| crystal | symmetry | method | energy of formation [eV per atom] |
|---|---|---|---|
| O9 Rb6 Te2 | C2/c | r2SCAN | -1.6 |
| LuPt2Cd intermetallic | I4/mmm | r2SCAN | -0.9 |